DFT results

sapphire (alumina), V_Al defect, charge -2, spin 1/2, about C1 symmetry, nucleus: Al with 6 O at 1.91 to 1.93 Å, part of the defect, 3.76 Å from the atom with the most spin / DD-PBE0 on HSE06 geometries / quadrupole coupling constant CQ(²⁷Al): 3.80 MHz / Voronoi atomic spin population ρ: 0.000 electrons
wurtzite AlN (P63mc), vacancy of Al, charge -1, spin 1, about Cs symmetry, nucleus: Al with 4 N at 1.86 to 1.90 Å, 1.89 Å from the atom with the most spin / HSE06 / quadrupole coupling constant CQ(²⁷Al): -4.63 MHz / EFG asymmetry parameter η: 0.76 / Voronoi atomic spin population ρ: 0.003 electrons / net s-electron spin within the atom's projector augmented-wave sphere: -0.003 electrons / p-projected spin magnetization within the atom's PAW sphere: -0.005 electrons / d-orbital spin population in the atom's PAW sphere: 0.004 electrons